Computed values

Crystal & System & Theory & Remark & Quadrupole coupling C_Q of ¹⁷O [MHz] & Field-gradient asymmetry η \\
\hline
a-InGaZnO$_4$ (cooling rate 270 K/ps) & O atom (bonded to 2 In and 2 Zn; 3.53 Å from the defect) at interstitial H (charge +1; as a hydroxyl; nearest metals Zn at 2.5 Å, In at 2.8 Å, In at 2.8 Å, Ga at 3.0 Å and In at 3.1 Å) & r2SCAN & such values missed their lab check; a learned potential made the glass & 3.03 & 0.82 \\
amorphous indium gallium zinc oxide with an atomic ratio of In:Ga:Zn = 1:1:2 & O atom (bonded to 2 In and 2 Zn; 3.85 Å from the defect) at interstitial H (charge -1; as a hydroxyl; nearest metals Ga at 2.3 Å, Zn at 2.4 Å, Zn at 2.5 Å, Ga at 2.6 Å and In at 2.8 Å) & r2SCAN & such values missed their lab check; a learned potential made the glass; metals trap two of the electrons, and in HSE06 such forms are almost never as stable as charge +1; includes a lasting rearrangement of the glass & -2.17 & 0.34 \\